Relaxed structures from a DFT study of these cases:
- an O vacancy with added 2 H near the interface of SiO2 on 4H-SiC(11-20)
- an O vacancy near the interface of SiO2 on 4H-SiC(11-20)

They can include metastable forms and reference structures, such as a clean host or a free molecule. Learned potentials proposed many of the starting structures, and made any amorphous part.

A periodic cell (C80H6O56Si106, charge +1, net moment 1 μB), relaxed in r2SCAN:
248
Lattice="10.6618 0 0 0 10.0772 0 0.455 0.5969 26.1351" pbc="T T T"
C 8.1 2.12 0.522
Si 2.804 0.163 0.617
C 2.817 2.087 0.592
C 6.421 9.523 0.631
Si 8.119 0.219 0.715
Si 4.571 5.198 0.719
C 4.549 7.086 0.653
C 10.046 7.231 0.734
Si 6.342 7.63 0.666
Si 1.015 2.642 0.771
Si 6.328 2.732 0.771
C 0.931 4.538 0.777
C 6.336 4.604 0.816
Si 9.92 5.361 0.779
C 1.086 9.523 0.756
Si 1.171 7.678 0.885
Si 9.019 2.737 2.133
Si 0.126 0.178 2.223
Si 5.448 0.156 2.166
Si 3.695 2.676 2.187
C 3.683 4.559 2.239
C 7.269 7.112 2.224
Si 3.717 7.72 2.245
Si 9.045 7.778 2.229
C 3.674 9.624 2.193
C 9.015 9.665 2.229
C 5.459 2.044 2.26
C 0.116 2.062 2.262
C 9.026 4.627 2.265
Si 1.91 5.17 2.284
Si 7.248 5.23 2.307
C 1.981 7.04 2.369
Si 2.8 0.173 3.745
C 2.793 2.065 3.743
C 8.133 2.093 3.72
C 6.357 9.621 3.728
Si 8.127 0.2 3.756
Si 1.012 2.686 3.792
Si 6.35 2.687 3.781
C 1.016 4.567 3.815
C 6.348 4.577 3.813
Si 4.577 5.205 3.778
Si 9.91 5.218 3.8
C 4.61 7.105 3.773
C 9.915 7.12 3.781
Si 1.035 7.725 3.819
Si 6.378 7.737 3.763
C 1.028 9.614 3.764
Si 0.134 0.172 5.305
Si 5.464 0.17 5.283
C 0.129 2.063 5.326
C 5.464 2.063 5.317
Si 3.685 2.687 5.292
Si 9.017 2.697 5.288
C 3.687 4.577 5.315
C 9.018 4.584 5.329
Si 1.913 5.207 5.332
Si 7.243 5.212 5.331
C 1.922 7.103 5.346
C 7.253 7.108 5.311
Si 3.699 7.728 5.303
Si 9.023 7.738 5.311
C 3.689 9.617 5.293
C 9.014 9.629 5.3
Si 2.799 0.17 6.834
Si 8.129 0.175 6.836
C 2.797 2.064 6.841
C 8.128 2.069 6.839
Si 4.578 5.208 6.846
C 4.585 7.103 6.842
Si 6.359 7.73 6.839
C 6.353 9.618 6.833
Si 1.02 2.689 6.859
Si 6.35 2.688 6.851
C 1.022 4.577 6.868
C 6.353 4.578 6.866
Si 9.911 5.212 6.854
C 9.914 7.108 6.853
Si 1.029 7.73 6.863
C 1.022 9.618 6.85
C 5.462 2.063 8.396
C 10.793 2.067 8.409
Si 3.684 2.686 8.38
Si 9.018 2.69 8.38
C 3.689 4.574 8.386
C 9.021 4.578 8.391
Si 1.914 5.209 8.394
Si 7.247 5.209 8.388
C 1.919 7.105 8.4
C 7.25 7.103 8.382
Si 3.694 7.728 8.37
Si 9.025 7.731 8.382
C 3.686 9.616 8.381
C 9.016 9.619 8.381
Si 5.462 10.245 8.373
Si 10.793 10.25 8.386
C 2.793 2.059 9.927
C 8.128 2.063 9.93
Si 1.02 2.691 9.948
Si 6.35 2.682 9.93
C 1.027 4.578 9.938
C 6.355 4.572 9.934
Si 4.58 5.205 9.91
Si 9.916 5.209 9.912
C 4.589 7.1 9.902
C 9.921 7.104 9.924
Si 1.031 7.732 9.926
Si 6.364 7.727 9.908
C 1.015 9.622 9.933
C 6.349 9.615 9.92
Si 2.793 10.245 9.919
Si 8.127 10.245 9.914
C 3.693 4.561 11.445
Si 7.256 5.205 11.445
C 7.278 7.097 11.448
Si 3.698 7.72 11.423
C 5.453 2.058 11.479
C 10.793 2.081 11.523
Si 3.678 2.678 11.46
Si 9.017 2.685 11.462
C 9.025 4.574 11.454
Si 1.924 5.214 11.462
C 1.925 7.107 11.464
Si 9.05 7.736 11.456
C 3.678 9.609 11.466
C 9.012 9.62 11.457
Si 5.446 10.241 11.45
Si 10.79 10.259 11.471
Si 9.944 5.233 12.948
C 4.643 7.045 12.898
Si 6.373 7.726 12.947
C 2.789 2.049 12.999
C 8.096 2.038 13.008
Si 6.338 2.661 13.015
C 6.356 4.55 13.03
C 1.053 4.622 13.025
Si 4.581 5.184 12.978
C 9.944 7.113 13.014
Si 1.069 7.757 13.009
C 1.003 9.628 13.012
C 6.316 9.607 12.988
Si 2.777 10.237 13.012
Si 8.091 10.214 12.986
Si 1.05 2.723 13.07
Si 9.013 2.707 14.442
C 3.568 4.524 14.404
Si 7.345 5.291 14.389
Si 3.847 7.658 14.408
C 9.047 4.594 14.484
C 7.24 7.12 14.532
C 2.053 7.229 14.541
Si 9.019 7.696 14.544
C 3.723 9.502 14.496
C 8.983 9.548 14.478
Si 10.702 10.214 14.511
C 5.405 2.02 14.563
C 10.757 2.034 14.582
Si 3.625 2.665 14.553
Si 1.927 5.367 14.56
Si 5.451 10.184 14.562
H 8.497 9.932 15.383
O 4.757 7.21 15.736
H 2.986 2.183 15.793
O 5.938 2.508 15.817
H 6.605 4.933 15.805
O 0.95 5.065 15.821
O 6.195 9.444 15.842
O 3.074 9.471 15.83
Si 10.016 5.317 15.929
O 9.679 6.919 15.877
O 0.564 9.488 15.874
O 8.546 2.312 15.98
O 0.418 2.425 15.983
Si 6.269 7.804 15.993
Si 1.778 8.42 15.982
Si 6.085 3.769 16.758
Si 9.784 2.782 16.952
O 9.623 4.405 17.221
O 4.766 4.43 17.405
O 6.929 7.384 17.422
O 1.623 7.623 17.368
H 7.175 3.594 17.692
O 9.757 2.051 18.352
Si 7.143 8.056 18.918
O 8.542 8.878 18.944
Si 4.535 4.368 19.034
Si 1.629 7.888 18.965
O 5.803 8.938 19.089
O 3.176 8.208 19.267
O 0.527 9.025 19.296
O 3.934 2.938 19.364
O 3.916 0.477 19.63
O 6.016 4.502 19.631
O 3.575 5.497 19.604
Si 9.296 2.151 19.902
O 1.278 6.593 19.885
Si 4.396 9.057 19.867
O 7.753 2.588 20.031
Si 9.744 9.248 19.994
O 7.242 7.046 20.162
Si 3.32 1.782 20.288
O 1.713 1.925 20.268
O 9.532 0.686 20.485
O 10.179 3.212 20.726
Si 2.407 5.764 20.71
Si 6.889 3.736 20.761
Si 1.008 2.975 21.287
O 1.792 4.39 21.274
O 7.797 4.868 21.437
O 9.695 8.418 21.368
O 4.605 8.649 21.411
Si 7.204 6.355 21.631
O 3.709 1.832 21.846
O 5.895 3.17 21.858
O 3.05 6.584 21.951
O 5.669 6.356 22.161
Si 4.414 7.36 22.375
Si 5.002 2.172 22.735
O 1.027 2.338 22.777
O 8.117 7.029 22.771
Si 8.999 8.379 22.823
O 5.858 0.855 23.032
O 8.001 9.6 23.131
Si 7.182 0.652 23.944
O 8.037 2.036 23.929
O 4.383 7.876 23.898
O 10.027 3.764 24.04
O 10.158 8.308 23.953
O 4.537 2.884 24.087
Si 0.855 3.15 24.166
O 2.225 4.035 24.337
O 7.584 4.571 24.438
Si 8.629 3.306 24.746
Si 3.629 3.677 25.14
Si 3.957 8.351 25.375
Si 10.306 8.992 25.404
O 6.472 10.465 25.402
O 4.315 5.105 25.534
Si 7.769 5.802 25.508
O 7.453 7.427 25.47
O 0.969 9.969 25.53
O 3.868 9.991 25.475
O 9.146 10.122 25.523
O 0.76 2.463 25.633
H 6.013 2.887 25.745
O 9.38 5.654 25.675
O 2.469 7.746 25.703
H 1.913 5.533 26.042

A periodic cell (C80H6O56Si106, charge +2), relaxed in r2SCAN:
248
Lattice="10.6618 0 0 0 10.0772 0 0.455 0.5969 26.1351" pbc="T T T"
C 8.094 2.129 0.513
Si 2.802 0.188 0.619
C 2.826 2.102 0.574
C 6.41 9.538 0.6
Si 8.116 0.231 0.698
Si 4.565 5.21 0.707
C 4.55 7.099 0.656
C 10.047 7.232 0.723
Si 6.34 7.639 0.65
C 1.078 9.53 0.74
Si 1.019 2.648 0.753
Si 6.322 2.74 0.756
C 0.931 4.544 0.769
C 6.329 4.611 0.803
Si 9.916 5.361 0.766
Si 1.17 7.672 0.875
Si 9.018 2.736 2.119
Si 0.122 0.179 2.225
Si 5.45 0.162 2.156
Si 3.697 2.682 2.175
C 3.687 4.565 2.236
C 7.273 7.117 2.212
Si 3.723 7.724 2.242
Si 9.048 7.777 2.221
C 3.673 9.628 2.195
C 9.013 9.666 2.22
C 5.463 2.048 2.256
C 0.124 2.062 2.256
C 9.029 4.627 2.257
Si 1.91 5.171 2.275
Si 7.246 5.231 2.291
C 1.985 7.044 2.363
C 2.804 2.064 3.742
C 8.143 2.089 3.716
C 6.363 9.618 3.719
Si 2.811 0.172 3.75
Si 8.136 0.197 3.755
Si 1.019 2.683 3.787
Si 6.358 2.687 3.773
C 1.025 4.564 3.812
C 6.357 4.574 3.807
Si 4.582 5.203 3.774
Si 9.915 5.214 3.793
C 4.617 7.102 3.771
C 9.923 7.116 3.772
Si 1.044 7.72 3.818
Si 6.387 7.733 3.757
C 1.035 9.611 3.759
Si 0.149 0.165 5.31
Si 5.479 0.162 5.286
C 0.145 2.054 5.328
C 5.48 2.054 5.318
Si 3.698 2.681 5.293
Si 9.031 2.69 5.284
C 3.703 4.569 5.319
C 9.033 4.575 5.325
Si 1.926 5.199 5.331
Si 7.255 5.204 5.325
C 1.936 7.094 5.344
C 7.266 7.099 5.305
Si 3.714 7.719 5.307
Si 9.038 7.728 5.309
C 3.703 9.609 5.297
C 9.028 9.619 5.296
Si 2.82 0.157 6.846
Si 8.15 0.161 6.842
C 2.82 2.05 6.849
C 8.15 2.054 6.838
Si 6.374 2.679 6.848
C 4.603 7.089 6.844
C 9.933 7.095 6.848
Si 6.379 7.715 6.841
C 6.372 9.604 6.832
Si 1.04 2.677 6.863
C 1.044 4.564 6.869
C 6.373 4.564 6.865
Si 4.597 5.195 6.853
Si 9.93 5.199 6.852
Si 1.048 7.716 6.866
C 1.041 9.604 6.851
C 0.159 2.048 8.414
C 5.488 2.041 8.399
Si 3.709 2.669 8.392
Si 9.046 2.674 8.38
C 3.715 4.556 8.401
C 9.047 4.561 8.387
Si 1.938 5.191 8.399
Si 7.272 5.192 8.389
C 1.943 7.086 8.4
C 7.274 7.085 8.38
Si 3.718 7.707 8.379
Si 9.049 7.712 8.383
C 3.71 9.596 8.394
C 9.041 9.6 8.382
Si 0.157 10.232 8.394
Si 5.487 10.225 8.383
C 2.822 2.035 9.943
C 8.162 2.04 9.925
Si 6.39 2.668 9.925
C 1.058 4.556 9.943
C 6.387 4.551 9.933
Si 4.612 5.178 9.932
Si 9.943 5.187 9.911
C 4.617 7.074 9.911
C 9.949 7.081 9.919
Si 1.059 7.708 9.93
Si 6.393 7.701 9.914
C 1.044 9.598 9.938
C 6.378 9.589 9.925
Si 2.821 10.22 9.94
Si 8.156 10.223 9.92
Si 1.049 2.67 9.959
C 9.059 4.549 11.446
C 7.31 7.066 11.447
Si 3.729 7.692 11.43
C 5.482 2.026 11.463
C 10.831 2.054 11.532
Si 3.71 2.647 11.484
Si 9.052 2.662 11.461
C 3.728 4.53 11.485
Si 1.961 5.185 11.468
Si 7.284 5.171 11.457
C 1.959 7.08 11.469
Si 9.081 7.709 11.452
C 3.711 9.581 11.497
C 9.045 9.594 11.459
Si 5.481 10.212 11.465
Si 10.823 10.234 11.478
Si 9.989 5.202 12.938
C 4.685 6.999 12.906
C 2.834 2.027 13.046
C 8.126 2.008 12.989
Si 6.379 2.635 13.017
C 6.394 4.521 13.032
C 1.101 4.59 13.022
Si 4.622 5.133 13.015
C 9.982 7.088 13
Si 1.093 7.733 13.006
Si 6.424 7.692 12.953
C 1.037 9.605 13.02
C 6.358 9.568 12.993
Si 8.131 10.188 12.993
Si 1.073 2.696 13.101
Si 2.811 10.204 13.055
C 5.395 1.906 14.413
Si 9.013 2.702 14.432
C 9.122 4.572 14.44
Si 3.846 7.58 14.379
Si 7.39 5.233 14.457
C 7.295 7.098 14.509
Si 9.06 7.669 14.528
C 9.026 9.522 14.489
Si 10.736 10.196 14.519
C 10.744 2.009 14.6
Si 3.703 2.644 14.623
C 3.671 4.566 14.629
Si 1.93 5.309 14.551
C 2.07 7.175 14.552
C 3.765 9.415 14.561
Si 5.492 10.128 14.572
H 8.539 9.9 15.398
H 3.003 2.124 15.815
H 6.86 4.887 15.776
O 0.973 5.015 15.824
O 4.846 6.835 15.757
Si 10.032 5.283 15.916
O 9.724 6.895 15.854
O 3.183 9.293 15.917
O 6.146 9.303 15.856
O 0.66 9.493 15.864
O 8.437 2.348 15.953
O 0.34 2.402 16.006
Si 6.38 7.695 16
Si 1.791 8.351 16.021
H 6.092 3.289 16.229
Si 4.499 5.045 16.21
O 5.396 3.763 16.694
Si 9.688 2.784 16.952
O 9.583 4.407 17.209
O 1.555 7.567 17.396
O 6.907 7.341 17.475
O 3.856 5.299 17.662
O 9.717 2.041 18.342
Si 7.063 8.123 18.935
O 8.491 8.889 18.922
Si 1.595 7.869 18.998
O 5.729 9.033 19.032
Si 4.314 4.535 19.06
O 3.793 3.021 19.156
O 3.151 8.218 19.218
O 5.907 4.537 19.337
O 0.477 9.003 19.316
O 3.779 0.534 19.61
Si 4.322 9.128 19.837
Si 9.204 2.163 19.877
O 7.67 2.647 19.872
O 1.29 6.593 19.949
Si 9.682 9.256 19.989
Si 3.237 1.91 20.188
O 1.633 2.101 20.237
O 3.622 5.399 20.205
O 7.087 7.184 20.221
O 9.431 0.694 20.467
Si 6.772 3.82 20.518
O 10.044 3.202 20.772
Si 2.282 5.818 20.984
Si 0.881 3.026 21.336
O 7.656 4.937 21.262
O 9.611 8.426 21.364
O 4.528 8.687 21.377
O 1.518 4.506 21.518
Si 7.078 6.391 21.63
O 3.656 1.973 21.748
O 5.821 3.243 21.661
O 5.554 6.389 22.188
O 2.865 6.755 22.179
Si 4.331 7.439 22.399
Si 4.973 2.281 22.616
O 0.964 2.288 22.788
O 8.042 7.01 22.772
Si 8.918 8.369 22.818
O 5.824 0.964 22.967
O 7.919 9.591 23.14
Si 7.119 0.691 23.898
O 8.029 2.039 23.918
O 4.44 7.992 23.909
O 10.097 8.305 23.941
O 4.561 2.986 24.001
O 10.023 3.777 24.052
Si 0.839 3.129 24.161
O 2.208 4.015 24.336
O 7.574 4.576 24.423
Si 8.618 3.311 24.724
Si 3.636 3.695 25.099
Si 3.967 8.389 25.38
Si 10.29 8.984 25.385
O 6.452 10.488 25.38
O 4.294 5.128 25.53
Si 7.761 5.81 25.486
O 7.449 7.435 25.462
O 0.97 9.965 25.532
O 3.866 10.025 25.488
O 9.161 10.136 25.521
O 0.75 2.453 25.638
H 5.999 2.89 25.737
O 9.369 5.663 25.67
O 2.479 7.766 25.695
H 1.913 5.537 26.032

A periodic cell (C80H6O56Si106, charge +2), relaxed in r2SCAN:
248
Lattice="10.6618 0 0 0 10.0772 0 0.455 0.5969 26.1351" pbc="T T T"
C 8.085 2.128 0.524
Si 2.784 0.173 0.626
C 2.801 2.094 0.596
C 6.399 9.534 0.614
Si 8.1 0.226 0.711
Si 4.552 5.202 0.72
C 4.533 7.092 0.665
C 10.03 7.236 0.745
Si 6.324 7.638 0.662
Si 0.998 2.649 0.775
Si 6.311 2.738 0.769
C 0.914 4.545 0.784
C 6.317 4.609 0.818
Si 9.902 5.367 0.784
C 1.067 9.529 0.763
Si 1.156 7.684 0.891
Si 9.001 2.744 2.136
Si 0.106 0.186 2.227
Si 5.428 0.165 2.161
Si 3.678 2.684 2.189
C 3.666 4.567 2.245
C 7.25 7.123 2.227
Si 9.026 7.786 2.234
C 3.655 9.631 2.203
C 8.994 9.673 2.232
C 0.099 2.07 2.271
C 5.443 2.053 2.263
C 9.008 4.635 2.272
Si 1.893 5.177 2.29
Si 7.23 5.238 2.308
Si 3.699 7.727 2.253
C 1.963 7.047 2.378
C 8.115 2.102 3.728
C 6.338 9.63 3.732
Si 2.782 0.181 3.751
Si 8.108 0.209 3.758
C 2.776 2.074 3.751
Si 0.994 2.695 3.797
Si 6.333 2.696 3.782
C 0.998 4.576 3.826
C 6.33 4.586 3.82
Si 4.559 5.214 3.782
Si 9.892 5.228 3.805
C 4.592 7.113 3.784
C 9.895 7.129 3.791
Si 1.016 7.734 3.825
Si 6.359 7.746 3.765
C 1.008 9.623 3.774
Si 0.115 0.182 5.31
Si 5.446 0.18 5.285
C 0.111 2.072 5.338
C 5.446 2.073 5.325
Si 3.667 2.696 5.295
Si 9 2.707 5.291
C 3.669 4.586 5.328
C 9 4.594 5.34
Si 1.895 5.217 5.339
Si 7.225 5.222 5.334
C 7.234 7.118 5.32
Si 3.68 7.737 5.31
Si 9.004 7.748 5.316
C 3.67 9.626 5.304
C 8.995 9.638 5.309
C 1.903 7.112 5.359
Si 2.781 0.18 6.84
Si 8.11 0.185 6.841
C 8.109 2.079 6.849
Si 6.34 7.741 6.843
C 6.334 9.628 6.845
C 2.779 2.074 6.851
Si 1.001 2.699 6.866
Si 6.333 2.699 6.852
C 1.005 4.587 6.885
C 6.335 4.588 6.878
Si 4.561 5.219 6.854
Si 9.893 5.223 6.86
C 4.566 7.113 6.856
C 9.895 7.119 6.866
Si 1.01 7.741 6.87
C 1.003 9.629 6.865
C 5.442 2.074 8.406
C 10.772 2.078 8.425
Si 3.664 2.696 8.382
Si 8.998 2.702 8.383
C 3.671 4.585 8.407
C 9.004 4.59 8.406
Si 1.897 5.22 8.405
Si 7.23 5.222 8.392
C 1.9 7.115 8.416
C 7.232 7.116 8.396
Si 3.675 7.737 8.378
Si 9.007 7.743 8.388
C 3.667 9.625 8.396
C 8.997 9.631 8.396
Si 5.443 10.256 8.378
Si 10.774 10.261 8.394
C 2.769 2.068 9.934
C 8.106 2.076 9.94
Si 6.33 2.695 9.929
Si 4.563 5.217 9.925
Si 9.902 5.223 9.92
C 4.572 7.109 9.92
C 9.903 7.116 9.939
Si 1.013 7.742 9.936
Si 6.346 7.741 9.915
C 6.33 9.628 9.939
Si 2.772 10.252 9.925
Si 8.109 10.257 9.921
Si 0.997 2.701 9.957
C 1.012 4.588 9.964
C 6.339 4.585 9.951
C 0.996 9.633 9.953
Si 7.252 5.227 11.443
Si 3.681 7.727 11.433
C 5.42 2.072 11.487
C 10.765 2.092 11.546
Si 3.645 2.687 11.452
Si 8.995 2.7 11.46
C 3.673 4.569 11.483
C 9.021 4.59 11.476
Si 1.907 5.224 11.484
C 1.909 7.116 11.484
C 7.263 7.117 11.468
Si 9.037 7.751 11.465
C 3.659 9.616 11.485
C 8.993 9.634 11.476
Si 5.424 10.254 11.461
Si 10.772 10.268 11.487
C 4.629 7.048 12.922
C 2.736 2.046 12.984
C 8.06 2.054 13.005
Si 6.317 2.681 12.995
C 6.345 4.567 13.04
Si 4.572 5.184 12.987
Si 9.946 5.253 12.966
C 9.936 7.127 13.03
Si 1.06 7.761 13.026
Si 6.356 7.753 12.96
C 0.984 9.636 13.042
C 6.292 9.641 13.02
Si 2.754 10.232 13.021
Si 8.076 10.228 12.998
Si 0.996 2.73 13.098
C 1.067 4.629 13.084
Si 8.945 2.739 14.434
Si 7.344 5.349 14.358
Si 3.842 7.681 14.423
Si 3.555 2.611 14.498
C 9.02 4.617 14.507
C 7.236 7.159 14.545
C 3.717 9.527 14.529
C 8.965 9.565 14.499
Si 10.682 10.216 14.543
C 10.662 2.04 14.632
C 5.375 2.062 14.566
C 3.71 4.522 14.611
Si 1.943 5.357 14.623
C 2.06 7.221 14.562
Si 9.02 7.716 14.556
Si 5.445 10.207 14.609
H 8.479 9.934 15.41
H 2.924 2.141 15.752
O 5.743 2.874 15.814
H 6.34 5.128 15.794
O 4.771 7.194 15.754
O 0.933 5.044 15.861
O 9.685 6.936 15.882
O 0.559 9.481 15.895
O 3.07 9.467 15.859
O 6.181 9.468 15.885
O 8.312 2.418 15.974
Si 4.926 4.5 15.976
Si 9.997 5.334 15.959
Si 6.285 7.83 16.028
Si 1.773 8.412 16.008
O 10.884 2.434 16.052
H 6.721 2.73 16.064
Si 9.586 2.83 17.002
O 9.516 4.452 17.241
O 6.936 7.413 17.445
O 1.644 7.574 17.362
O 4.468 4.67 17.465
O 9.497 2.07 18.369
Si 1.727 7.776 18.973
Si 7.17 8.072 18.956
O 8.605 8.832 18.971
Si 4.586 4.284 19.062
O 5.86 9.005 19.124
O 3.297 8.069 19.201
O 3.92 2.854 19.256
O 6.16 4.236 19.371
O 0.616 8.888 19.353
O 3.799 10.466 19.582
O 1.424 6.44 19.837
O 3.809 5.376 19.915
Si 4.416 9.025 19.859
Si 9.28 2.085 19.984
Si 9.826 9.171 20.019
Si 3.294 1.736 20.238
O 1.695 1.929 20.244
O 7.196 7.027 20.166
O 7.739 2.388 20.305
O 9.701 0.629 20.463
O 10.183 3.194 20.716
Si 6.866 3.666 20.735
Si 2.491 5.691 20.816
Si 1.004 2.944 21.308
O 1.807 4.346 21.356
O 7.735 4.844 21.382
O 9.705 8.365 21.395
O 4.591 8.64 21.41
Si 7.17 6.332 21.64
O 3.702 1.773 21.792
O 5.725 3.285 21.778
O 3.011 6.611 22.04
O 5.645 6.354 22.184
Si 4.403 7.372 22.407
Si 4.964 2.2 22.693
O 1.005 2.296 22.794
O 8.101 6.997 22.77
Si 8.979 8.352 22.84
O 5.896 0.932 22.972
O 7.984 9.586 23.12
Si 7.183 0.668 23.922
O 8.06 2.037 23.925
O 4.401 7.914 23.918
O 10.024 3.776 24.039
O 10.131 8.29 23.973
O 4.493 2.874 24.063
Si 0.84 3.138 24.171
O 2.203 4.031 24.341
O 7.573 4.571 24.437
Si 8.628 3.313 24.747
Si 3.612 3.675 25.136
Si 3.946 8.367 25.39
Si 10.289 8.993 25.414
O 6.459 10.476 25.377
O 4.301 5.102 25.533
Si 7.751 5.804 25.508
O 7.434 7.429 25.47
O 0.953 9.97 25.537
O 3.857 10.006 25.489
O 9.131 10.125 25.525
O 0.738 2.463 25.644
H 5.993 2.889 25.744
O 9.361 5.655 25.683
O 2.458 7.755 25.71
H 1.896 5.539 26.048

A periodic cell (C80H6O56Si106, charge +2), relaxed in r2SCAN:
248
Lattice="10.6618 0 0 0 10.0772 0 0.455 0.5969 26.1351" pbc="T T T"
C 8.105 2.116 0.515
Si 2.804 0.164 0.622
C 2.832 2.085 0.578
C 6.417 9.524 0.603
Si 8.12 0.214 0.702
Si 4.573 5.195 0.716
C 4.555 7.084 0.66
C 10.051 7.223 0.732
Si 6.346 7.627 0.654
Si 1.026 2.639 0.769
Si 6.331 2.726 0.763
C 0.937 4.533 0.776
C 6.337 4.597 0.811
Si 9.924 5.353 0.776
C 1.087 9.517 0.753
Si 1.177 7.672 0.881
Si 9.025 2.731 2.129
Si 0.127 0.173 2.219
Si 5.45 0.152 2.156
Si 3.704 2.672 2.182
C 3.688 4.555 2.24
C 7.272 7.11 2.218
Si 3.721 7.715 2.248
Si 9.048 7.772 2.225
C 3.676 9.62 2.198
C 9.015 9.66 2.223
C 5.467 2.039 2.257
C 0.125 2.057 2.263
C 9.03 4.621 2.264
Si 1.915 5.165 2.284
Si 7.252 5.225 2.301
C 1.984 7.035 2.369
Si 2.804 0.167 3.747
C 2.8 2.059 3.745
C 8.14 2.087 3.721
C 6.36 9.615 3.725
Si 8.131 0.194 3.752
Si 1.018 2.68 3.792
Si 6.357 2.681 3.778
C 1.02 4.561 3.819
C 6.353 4.571 3.813
Si 4.582 5.199 3.778
Si 9.914 5.212 3.799
C 4.614 7.099 3.778
C 9.918 7.114 3.782
Si 1.038 7.719 3.817
Si 6.382 7.731 3.758
C 1.03 9.608 3.766
Si 0.139 0.165 5.305
Si 5.469 0.164 5.28
C 0.136 2.056 5.333
C 5.471 2.056 5.32
Si 3.692 2.68 5.294
Si 9.024 2.69 5.287
C 3.692 4.57 5.323
C 9.023 4.577 5.333
Si 1.918 5.2 5.333
Si 7.247 5.205 5.329
C 7.257 7.101 5.312
Si 3.703 7.721 5.304
Si 9.027 7.731 5.309
C 3.693 9.61 5.3
C 9.019 9.622 5.302
C 1.926 7.096 5.35
Si 2.805 0.163 6.838
Si 8.135 0.167 6.836
C 8.136 2.061 6.845
C 4.589 7.095 6.85
Si 6.363 7.722 6.838
C 6.358 9.61 6.839
C 2.805 2.057 6.853
Si 1.027 2.681 6.863
Si 6.358 2.68 6.85
C 1.028 4.569 6.877
C 6.358 4.569 6.872
Si 4.584 5.199 6.851
Si 9.916 5.204 6.855
C 9.918 7.1 6.858
Si 1.033 7.723 6.863
C 1.027 9.611 6.858
C 5.471 2.053 8.404
C 10.802 2.058 8.422
Si 3.692 2.676 8.39
Si 9.025 2.681 8.382
C 3.694 4.565 8.403
C 9.027 4.569 8.4
Si 1.92 5.2 8.399
Si 7.252 5.199 8.389
C 1.924 7.096 8.407
C 7.255 7.094 8.389
Si 3.698 7.719 8.37
Si 9.03 7.722 8.381
C 3.692 9.607 8.396
C 9.023 9.61 8.389
Si 5.469 10.237 8.375
Si 10.8 10.242 8.389
C 8.139 2.053 9.941
Si 6.359 2.671 9.933
C 6.361 4.561 9.945
Si 4.587 5.192 9.922
Si 9.921 5.198 9.916
C 4.595 7.089 9.912
C 9.927 7.092 9.931
Si 1.034 7.723 9.925
Si 6.371 7.716 9.909
C 1.022 9.612 9.946
C 6.357 9.604 9.932
Si 2.798 10.237 9.928
Si 8.136 10.236 9.917
C 2.801 2.05 9.952
Si 1.028 2.68 9.958
C 1.034 4.568 9.954
Si 7.264 5.187 11.45
Si 3.699 7.717 11.412
C 5.461 2.047 11.487
C 10.812 2.071 11.548
Si 3.687 2.66 11.483
Si 9.029 2.67 11.469
C 3.693 4.546 11.48
C 9.036 4.56 11.469
Si 1.926 5.201 11.472
C 1.93 7.097 11.475
C 7.287 7.081 11.458
Si 9.056 7.724 11.453
C 3.684 9.604 11.495
C 9.023 9.608 11.469
Si 5.457 10.233 11.456
Si 10.8 10.252 11.478
C 4.659 7.025 12.898
Si 6.392 7.718 12.946
C 8.099 2.022 13.01
Si 6.341 2.631 13.027
C 6.361 4.534 13.037
Si 4.594 5.161 12.975
Si 9.946 5.215 12.962
C 9.95 7.098 13.02
Si 1.062 7.752 13.001
C 1.013 9.625 13.032
C 6.33 9.588 13.004
Si 2.785 10.242 13.041
Si 8.107 10.202 12.993
C 2.825 2.062 13.076
Si 1.057 2.704 13.106
C 1.069 4.605 13.055
Si 3.79 7.666 14.316
Si 7.327 5.245 14.426
Si 8.983 2.694 14.456
C 9.036 4.582 14.501
C 7.25 7.092 14.538
C 2.046 7.203 14.547
Si 9.036 7.679 14.543
C 3.745 9.473 14.54
C 8.992 9.53 14.499
Si 10.708 10.204 14.531
C 5.469 1.98 14.584
C 10.723 2.023 14.613
Si 3.707 2.658 14.626
C 3.697 4.603 14.62
Si 1.917 5.335 14.566
Si 5.468 10.181 14.561
H 8.51 9.917 15.405
H 6.026 2.307 15.468
H 3.002 2.217 15.849
O 0.948 5.042 15.838
O 4.782 6.976 15.774
O 6.322 4.795 15.899
Si 10.008 5.3 15.943
O 9.688 6.907 15.881
O 3.139 9.374 15.891
O 6.136 9.374 15.863
O 0.609 9.488 15.886
O 8.438 2.343 15.993
O 0.34 2.422 16.017
Si 4.633 5.275 16.016
Si 6.381 7.785 16.01
Si 1.785 8.388 16.008
H 6.769 4.594 16.746
Si 9.697 2.779 16.975
O 9.551 4.412 17.232
O 1.635 7.552 17.366
O 4.266 4.901 17.495
O 6.932 7.363 17.46
O 9.722 2.04 18.363
Si 4.493 4.369 19.039
Si 1.694 7.8 18.976
Si 7.144 8.09 18.957
O 8.577 8.844 18.951
O 5.825 9.011 19.073
O 3.861 2.919 19.198
O 3.259 8.126 19.194
O 6.093 4.309 19.25
O 0.576 8.914 19.331
O 3.825 10.522 19.584
Si 4.398 9.06 19.847
Si 9.31 2.102 19.932
O 1.404 6.48 19.868
O 3.785 5.404 20.01
Si 9.789 9.188 20.013
O 7.754 2.481 20.055
Si 3.284 1.794 20.213
O 1.682 1.966 20.241
O 7.154 7.072 20.18
O 9.617 0.637 20.478
Si 6.857 3.703 20.584
O 10.156 3.187 20.761
Si 2.445 5.729 20.873
Si 0.988 2.955 21.328
O 7.707 4.864 21.285
O 1.751 4.382 21.394
O 9.679 8.364 21.379
O 4.592 8.643 21.388
O 5.765 3.247 21.648
Si 7.146 6.334 21.632
O 3.699 1.845 21.766
O 2.976 6.657 22.085
O 5.623 6.349 22.182
Si 4.397 7.389 22.407
Si 4.993 2.237 22.641
O 1.02 2.277 22.798
O 8.097 6.977 22.758
Si 8.966 8.341 22.834
O 5.897 0.954 22.953
O 7.961 9.568 23.116
Si 7.178 0.669 23.911
O 8.074 2.026 23.912
O 4.435 7.939 23.911
O 4.555 2.952 24.003
O 10.044 3.761 24.036
O 10.129 8.283 23.957
Si 0.86 3.122 24.174
O 2.226 4.011 24.333
O 7.594 4.561 24.425
Si 8.645 3.3 24.739
Si 3.646 3.676 25.116
Si 3.97 8.365 25.389
Si 10.306 8.981 25.401
O 6.47 10.473 25.368
O 4.315 5.107 25.529
Si 7.771 5.791 25.501
O 7.454 7.416 25.461
O 0.972 9.956 25.525
O 3.878 10.003 25.484
O 9.15 10.114 25.515
O 0.759 2.449 25.645
H 6.011 2.88 25.738
O 9.381 5.642 25.675
O 2.483 7.747 25.699
H 1.921 5.528 26.042
